Simulation summary

- orthorhombic AgYAl4 (Immm, no. 71): WC density of states within about 0.2 eV of the Fermi level 0.404 states/eV per atom